DFT results

| formula | symmetry | case | method | remark | result |
|---|---|---|---|---|---|
| β-gallium(III) oxide | C2/m | point defect Os(Ga), charge +1, spin 1, on the Ga site with 6 O at a mean 2.00 Å, about Cs symmetry, nucleus: Ga with 6 O at 1.91 to 2.16 Å, 3.14 Å from the atom with the most spin, mean of 2 alike | PBEsol on HSE06 geometries | - | ⁶⁹Ga quadrupole coupling constant 12.0 MHz; Voronoi atomic spin population ρ 0.010 electrons |
| wurtzite GaN | P63mc | Fe on Ga's site next to interstitial N, charge +2, spin 2, about C1 symmetry, nucleus: Ga with 4 N at 1.94 to 1.97 Å, 3.26 Å from the atom with the most spin | HSE | may be spin-contaminated; the sign means little, as η is near 1 | ⁶⁹Ga quadrupole coupling constant 7.24 MHz; η_Q 0.91 |